DFT results

BaTc(PO4)2 (C2/m) was studied in DFT-r2SCAN, where its electron mass (along a) equals 12 m_e, its electron mass (along b) equals 22 m_e and its electron mass (normal to the ab plane) equals 40 m_e.